1. free-standing ZrO2 slab (parent phase: polar orthorhombic Pca21, orientation: (011), cation layers: 8), ε_biaxial = -3%, bare slab, polar axis ∥ [001]: HSE06 on r2SCAN+rVV10 geometries (remark: not checked against measurements; it may have no barrier to the lower form; only metastable) E_vac(P+ face) − E_vac(P− face) -1.50 eV
2. a free-standing (101) film of 8 cation layers cut from polar orthorhombic (Pca21) Hf0.5Zr0.5O2, polar axis c, Hf and Zr in alternate planes, bare: r2SCAN+rVV10 (remark: not checked against measurements; it may have no barrier to the lower form; only metastable) E_vac(P+ face) − E_vac(P− face) -2.12 eV